enargite-type Cu3PSe4, Co substitutional on Cu (site 2 of 2), substituted fraction x = 1/12 | BLYP (remark: doubtful: it includes the strain energy of another functional's geometry) | energy of substitution 0.6 eV
Cu3Au-type PtCu3, Re substitutional on Cu, substituted fraction x = 1/24 | DFT (PBEsol) | energy of substitution 1.2 eV
Al2WO6 (P4_2/mnm), Ta substitutional on W, substituted fraction x = 1/4 | WC (remark: doubtful: it includes the strain energy of another functional's geometry) | energy of substitution -0.6 eV
ScNbO4 (Pnc2), Ta substitutional on Nb, substituted fraction x = 1/8 | SCAN+rVV10 (remark: doubtful: it includes the strain energy of another functional's geometry) | energy of substitution -0.4 eV
TiNb2Al2 (P4/mbm), Mn substitutional on Ti, substituted fraction x = 1/6 | DFT (PBEsol) | energy of substitution 1.1 eV
D011 NiAl3, Zn substitutional on Ni, substituted fraction x = 1/8 | MS1 (remark: doubtful: it includes the strain energy of another functional's geometry) | energy of substitution 2.1 eV
La5AgPb3 (P6_3/mcm), Sr substitutional on La (14-fold site), substituted fraction x = 1/20 | r2SCAN meta-GGA | energy of substitution 0.1 eV
ordered Ga0.75Al0.25P0.875Sb0.125 (P1), In substitutional on Al (next to 2 P and 2 Sb), substituted fraction x = 1/4 | DFT (PBEsol) | energy of substitution 0.8 eV
A15 V3Ir, Pt substitutional on vanadium, substituted fraction x = 1/24 | DFT (PBEsol) | energy of substitution 0.2 eV
Sc7In (Fm-3m), Lu substitutional on Sc (next to 2 In and 10 Sc), substituted fraction x = 1/28 | PET-OMat-S (machine-learned potential) | energy of substitution 0.0 eV
Ca4Sn3GeN8 (R-3m), Sb substituting for Sn, 1 in 6 | DFT (PBEsol) | energy of substitution 1.8 eV
MoO3-II (P21/m), Sn substituting for Mo, 1 in 8 | rVV10 | energy of substitution 6.2 eV